[r²SCAN+rVV10//rev-vdW-DF2] the reaction CF2O* → CF2* + O* on Ir(111) (remark: the same calculation in rev-vdW-DF2 missed its lab check): barrier height from the adsorbed reactant to the transition state = 0.85 eV, ETS − E(gas-phase reactant) = 0.08 eV